Computed values

Formula; System; Method; Remark; Isotropic ²⁷Al hyperfine coupling a [MHz]; Axial ²⁷Al hyperfine coupling b (A∥ = a + 2b) [MHz]
w-AlN; Si dopant on an Al site next to an Y dopant on an Al site, charge 0, spin 1/2, about C1 symmetry, nucleus: Al with 4 N at 1.86 to 1.96 Å, 2.97 Å from the atom with the most spin; DD-PBE0 on HSE06 geometries; the isotropic part lacks core polarization; 6.92; 6.97